NiCdTeO₆ (space group P3̄1c, trigonal) (element: Li) was studied in r2SCAN+U, where its avg. E_bind of interstitial Li equals 3.77 eV/atom, its average Li intercalation voltage equals 3.77 V, its volume increase of the Li-filled structure relative to the unfilled host equals 8.5 %, its moles of Li atoms taken up per mole of host formula units equals 1 and its decomposition energy after filling with lithium (negative if stable) equals 28 meV per atom.
Fe₄Ac₃LaO₁₂ (space group Pmc2₁, orthorhombic) was studied in r2SCAN+U, where its density ρ equals 8.15 g/cm³ and its energy relative to the most stable decomposition products equals 2 meV per atom.